DFT results

formula & space group & method & result \\
\hline
C15H15NO2 & P-1 & r²SCAN+rVV10 shifted to the HSE06 gap & calculated absorption edge offset above Eg 0.07 eV; direct absorption onset at α = 10 μm⁻¹ 2.58 eV; optical absorption coefficient for vertical transitions at a wavelength of 589 nm 0.00 per μm; η_max of an ideal 0.5 μm thick solar cell (direct transitions only) 13.7 % \\
Mn2VCl6 & C2/m & r²SCAN+U+rVV10 shifted to the HSE06 gap & refractive index at 35° from [001] at a wavelength of 589 nm 1.83; index of refraction along b at a wavelength of 589 nm 1.89; RI at 589 nm (vibration direction 47° from a) 1.90 \\
HfZrCu6 & Pmm2 & r2SCAN & plasma frequency ωp 4.16 eV; Fermi velocity vF (rms) 4.09 ×10⁵ m/s; λ × ρ0 12.4 ×10⁻¹⁶ Ω m²; lowest plasma frequency ωp 3.54 eV; maximum plasma frequency 4.95 eV; product of resistivity and electron mean free path along the most favourable axis 8.62 ×10⁻¹⁶ Ω m² \\
SrAg2Sb2 & P4/nmm & r²SCAN+rVV10 & mean Sr Bader volume 20.9 Å3; mean Ag Bader volume 22.8 Å3; mean Sb Bader volume 31.0 Å3 \\
BaBiO(BO3) & C2/m & r²SCAN shifted to the HSE06 gap & refractive index nearly perpendicular to (100) at a wavelength of 589 nm 1.95; refractive index at 5° from [001] at a wavelength of 589 nm 2.02; index of refraction along b at a wavelength of 589 nm 2.05 \\
Co6OF11 & Amm2 & r²SCAN+U & O atomic magnetic moment μ(O) 0.38 μ_B \\
MgNbOsGa & F-43m & r2SCAN & E_f -0.27 eV atom⁻¹ \\
Y4CSeS2 & P2/m & r2SCAN & interband imaginary permittivity ε″ at 3 eV 3.5; interband imaginary permittivity ε″ at 5 eV 5.6 \\
Nb6W5Fe & Immm & r2SCAN & E_f 0.01 eV atom⁻¹ \\
GaSeF & Pnnm & r²SCAN+rVV10 & electric field gradient Vzz at Ga -3.13 ×10²¹ V/m²; EFG asymmetry (Ga) 0.09; magnitude of CQ(Ga) 12.9 MHz; highest pure quadrupole resonance frequency of gallium 6.48 MHz; electric field gradient Vzz at Se -13.4 ×10²¹ V/m²; EFG asymmetry (Se) 0.21 \\
Ba2H3At & P-3m1 & HSE06 & calculated band gap Eg 3.09 eV \\
CrPd5Ag2 & I4/mmm & r2SCAN & Cr 3d orbital occupancy per atom 4.8; Cr 3d-band center vs. EF (occupied states) -1.81 eV; Pd 4d orbital occupancy per atom 9.4; Pd 4d-band center vs. EF (occupied states) -2.49 eV; Ag 4d orbital occupancy per atom 9.8; Ag 4d-band center vs. EF (occupied states) -4.38 eV \\
Hf2ON2 & P1 & r2SCAN & electron DOS effective mass 0.72 mₑ; effective density of states in the conduction band at 300 K 1.5e+19 cm⁻³; ΔE to next CB 0.63 eV; valence-band hole effective mass 1.9 mₑ; hole density-of-states effective mass 2.3 mₑ; hole effective density of states (Nv) at 300 K 9e+19 cm⁻³ \\
La2Ni4CuAs3 & P-4m2 & r2SCAN & absorption cross section per unit volume of a small sphere in water from 400 to 700 nm 18 μm²/μm³; absorption cross section per unit volume of a small sphere in water from 700 to 1350 nm 6.8 μm²/μm³ \\
Sr6Au3N & P21/c & r2SCAN & electric field gradient Vzz at N 0.87 ×10²¹ V/m²; EFG asymmetry (N) 0.33; magnitude of CQ(N) 0.428 MHz; highest pure quadrupole resonance frequency of nitrogen 0.356 MHz \\
AuTeI & P21/c & r²SCAN+rVV10 & hole density-of-states effective mass 4.1 mₑ; hole effective density of states (Nv) at 300 K 2.1e+20 cm⁻³; energy offset between the first and second valence bands 0.00 eV \\